{"compound": "Au1 Mn2 S4", "space_group": "#227", "system": "neutral antisite Mn on the Au sublattice (Mn_Au), 28-atom host supercell, chemical potentials taken from the elemental phases", "method": "r2SCAN", "remark": "doubtful", "defect formation energy [eV]": -2.05}
{"compound": "scandia", "space_group": "#167", "method": "r²SCAN-L", "E_form [eV per atom]": -3.72, "observed": "Sc2O3 (Ia-3): formation enthalpy -1910.6 kJ/mol"}
{"compound": "Ba1 O3 Pd1(100) surface", "space_group": "#12", "system": "19.5 Å slab", "method": "HISS", "calculated VBM–CBM gap [eV]": 4.05}
{"compound": "Mn1 Zn4 Zr1", "space_group": "#216", "system": "neutral antisite Mn on the Zn sublattice (Mn_Zn), simulation box of 24 atoms", "method": "r²SCAN+rVV10", "average DOS within approximately ±0.4 eV of the Fermi level [states/eV per atom]": 0.505, "spin polarization ratio near the Fermi energy [%]": -59.09, "net magnetic moment of the simulation cell (spin only) [Bohr magnetons]": 9.286, "largest single-site spin moment (m_max) [Bohr magnetons]": 3.580}
{"compound": "Ti4P3", "space_group": "I-43d", "system": "Se substituting for P, 1 in 12", "method": "LDA", "remark": "doubtful: it includes the strain energy of another functional's geometry", "substitution energy [eV]": 0.81}
{"compound": "Al5 Rh6 Ti1", "space_group": "#65", "method": "PBEsol+DMFT", "largest long-lived d-shell local moment in the paramagnetic state [Bohr magnetons]": 0.092, "maximum instantaneous local moment of a d shell [Bohr magnetons]": 1.517, "m*/m_band": 1.107}
{"compound": "HgAl2Se2", "space_group": "C2/m", "method": "LDA", "atomic volume [Å³ per atom]": 25.3}
{"compound": "Co2 Rh1(100) surface", "space_group": "#129", "system": "5.2 Å slab", "method": "HSE06", "remark": "doubtful: it includes the strain energy of another functional's geometry", "surface energy [J m⁻²]": 2.07}
{"compound": "Ca1 Se4 Sn3", "space_group": "#65", "system": "neutral antisite Sn on the Se sublattice (Sn_Se) (next to 1 Ca and 5 Sn), 32-atom host supercell, chemical potentials taken from the elemental phases", "method": "rSCAN", "remark": "doubtful: it includes the strain energy of another functional's geometry", "defect formation energy [eV]": 2.53}
{"compound": "Ga1 In1 Zn1", "space_group": "#12", "method": "rev-vdW-DF2", "average DOS within approximately ±0.2 eV of the Fermi level [states/eV per atom]": 0.358}
{"compound": "Cl3 H1 Mn1", "space_group": "#2", "system": "neutral vacant Cl site (Va_Cl) (site 1 of 3), simulation box of 30 atoms", "method": "PBEsol+DMFT", "remark": "not the ground state", "largest long-lived d-shell local moment in the paramagnetic state [Bohr magnetons]": 4.869, "maximum instantaneous local moment of a d shell [Bohr magnetons]": 4.882}
{"compound": "ordered Ta0.5Nb0.5As0.125P0.875", "space_group": "#8", "system": "Hf-for-Ta substitution (Hf_Ta) (site 2 of 4), site fraction 1/8", "method": "PBEsol", "average DOS within approximately ±0.4 eV of the Fermi level [states/eV per atom]": 0.324}
{"compound": "Cl4 Mg1 Tl2", "space_group": "#12", "method": "vdW-DF-C09", "remark": "doubtful: it includes the strain energy of another functional's geometry", "E_form [eV per atom]": -1.63}
{"compound": "Y5NiPb3", "space_group": "P63/mcm", "system": "neutral Ni vacancy, 36-atom cell, from the pure elements", "method": "r2SCAN", "defect formation energy [eV]": 0.09}
{"compound": "Cu2 Ni1 P3 V18", "space_group": "#143", "method": "HSE06", "average DOS within approximately ±0.4 eV of the Fermi level [states/eV per atom]": 0.740}
{"compound": "Al1 Ga2 Ru3(010) surface", "space_group": "#65", "system": "12.7 Å slab", "method": "PBEsol+DMFT", "largest long-lived d-shell local moment in the paramagnetic state [Bohr magnetons]": 0.239, "maximum instantaneous local moment of a d shell [Bohr magnetons]": 1.508, "m*/m_band": 1.254}
{"compound": "Ge6 Sc1 Si6 Y3", "space_group": "#8", "method": "r²SCAN+SOC", "average DOS within approximately ±0.4 eV of the Fermi level [states/eV per atom]": 0.328}
{"compound": "β-B3Si", "system": "C-for-B substitution (C_B) (site 4 of 4), site fraction 1/24", "method": "LDA", "remark": "doubtful: it includes the strain energy of another functional's geometry", "substitution energy [eV]": 1.81}
{"compound": "InBiSe2", "space_group": "R3m", "system": "(11-20) surface, 6.3 Å film", "method": "HLE17", "calculated lowest direct band-gap energy E_dir [eV]": 1.039}
{"compound": "Hg2 Mg1 S1 Te2", "space_group": "#8", "system": "P-for-Te substitution (P_Te) (next to 3 Hg and 1 Mg), site fraction 1/12", "method": "HSE06", "remark": "doubtful: it includes the strain energy of another functional's geometry", "substitution energy [eV]": 1.81}
{"compound": "Au1 Ca1 In2(001) surface", "space_group": "#63", "system": "11.3 Å slab", "method": "r2SCAN", "average nearest-neighbour interatomic distance [Å]": 2.919, "slab thickness between the outermost nuclei [Å]": 10.86, "shortest nearest-neighbor distance [Å]": 2.809}
{"compound": "Ag2 Fe1 S2 Se2 Sn1", "space_group": "#7", "method": "PET-OMat-S (machine-learned potential)", "remark": "not the ground state", "G_VRH [GPa]": 14.12, "Hill-averaged Young's modulus [GPa]": 38.66, "ω_max(Γ) of the simulation cell [cm-1]": 301.2, "enthalpy of mixing ΔH_mix from the Pmn21 end members Ag2FeSnSe4 and Ag2FeSnS4 [meV per atom]": 1.053, "VRH Poisson's ratio": 0.369, "longitudinal sound speed in the polycrystalline material [km s⁻¹]": 3.650}
{"compound": "KPdH", "space_group": "Cmcm", "system": "(100) surface, 5.4 Å film", "method": "r²SCAN+SOC", "VBM depth below vacuum [eV]": 2.83}
{"compound": "La2Pd4AgSb3", "space_group": "P-4m2", "system": "neutral Sb vacancy (5-fold site), 30-atom cell, from the pure elements", "method": "PET-MAD-S 1.6 (machine-learned potential)", "defect formation energy [eV]": 2.14}